DFT results

Within band alignment (HSE06, as a correction to r²SCAN+rVV10), the (001) RbKNa2Bi2Si2O13C2 surface [P2] (against: Si) is found to have an electron barrier height Φe from Si at the most stable surface calculated with HSE06 of 4.19 eV, a VBO relative to Si (HSE06, lowest-energy facet, positive for a VBM below that of Si) of -0.42 eV and a lowest barrier to carrier injection from silicon with the HSE06 hybrid functional of -0.42 eV.
the (100) lithium titanyl arsenate surface [P2_1/c] (against: Si) was studied in band alignment (HSE06, as a correction to r²SCAN+rVV10), where its electron barrier height Φe from Si at the most stable surface calculated with HSE06 equals 0.31 eV, its VBO relative to Si (HSE06, lowest-energy facet, positive for a VBM below that of Si) equals 3.37 eV and its lowest barrier to carrier injection from silicon with the HSE06 hybrid functional equals 0.31 eV.
the (001) NaBaBiB2O6 surface [P-1] (against: Si) was studied in band alignment (HSE06, as a correction to r²SCAN+rVV10), where its electron barrier height Φe from Si at the most stable surface calculated with HSE06 equals 3.88 eV, its VBO relative to Si (HSE06, lowest-energy facet, positive for a VBM below that of Si) equals -0.24 eV and its lowest barrier to carrier injection from silicon with the HSE06 hybrid functional equals -0.24 eV.
the (11-2) KSrBiB2O6 surface [P2_1/m] (against: Si) was studied in band alignment (HSE06, as a correction to r²SCAN+rVV10), where its electron barrier height Φe from Si at the most stable surface calculated with HSE06 equals 3.25 eV, its VBO relative to Si (HSE06, lowest-energy facet, positive for a VBM below that of Si) equals -0.23 eV and its lowest barrier to carrier injection from silicon with the HSE06 hybrid functional equals -0.23 eV.